DFT results

When In6Se5S [Cm] is calculated with PBE0@PBE, the theoretical minimum direct energy gap is 1.627 eV.